amorphous TiO2 with 4.1 OH per 100 Å² of surface, tetrakis(dimethylamido)titanium adsorbed on a full inhibitor layer of acetic acid (bound by AcOH + OH* → C2H3O2* + H2O; 4.1 per nm²), less one molecule per cell,, supercell area of 1.46 nm² by r2SCAN+rVV10 (remark: not checked against measurements; one patch of a glass that a learned potential made) => molecular adsorption energy (negative if bound) -0.82 eV
Mo(110) (clean surface), butylamine adsorbed, supercell area of 1.12 nm² by r2SCAN+rVV10 => molecular adsorption energy (negative if bound) -1.66 eV